SrCaAgZn (#216)
functional: r2SCAN
formation energy: -0.20 eV per atom

Nb3Mo2N6 (#187)
functional: PBE
formation energy: -0.74 eV per atom

ScZrCo2 (#225)
functional: r2SCAN
formation energy: -0.34 eV per atom

Rb2NaMnBr6 (I4/m)
functional: r²SCAN+U
formation energy: -1.53 eV per atom

Y4Zr3O12 (#2)
functional: HSE06
formation energy: -3.70 eV per atom

Na5Cr3O8 (C2)
functional: r²SCAN+U
formation energy: -2.01 eV per atom

Cs2TlCuF6 (Cmmm)
functional: r2SCAN
formation energy: -2.40 eV per atom

Sr2VWO6 (#87)
functional: r2SCAN
formation energy: -2.92 eV per atom

LiCoP3O9 (#1)
functional: r²SCAN+U
formation energy: -2.35 eV per atom

SrPbZr2S6 (#26)
functional: r2SCAN
formation energy: -1.70 eV per atom

Zn2CoSe3·8H2O (#4)
functional: r²SCAN+rVV10
formation energy: -0.96 eV per atom

CsCu3Se2 (#12)
functional: r2SCAN
formation energy: -0.52 eV per atom

NbRe (Pm-3m)
functional: r2SCAN
formation energy: -0.36 eV per atom

BaNbS3 (#194)
functional: r2SCAN
formation energy: -1.75 eV per atom

LiFe2P2 (#115)
functional: r2SCAN
formation energy: -0.40 eV per atom

LiSO3F (lithium fluorosulfonate) (#173)
functional: r2SCAN
formation energy: -1.89 eV per atom